DFT results

We ran vdW-DF3-opt2 on a Zn₃Ca₂Sr(110) slab in P4/mmm (10.4-Å-thick slab) (remark: doubtful: it includes the strain energy of another functional's geometry) and found that its surface energy γ is 0.73 J/m^2.
When an Y₅CS₅(100) slab in C2/m (17.2-Å-thick slab) is calculated with HSE12 (remark: doubtful: it includes the strain energy of another functional's geometry), the surface energy γ is 1.36 J/m^2.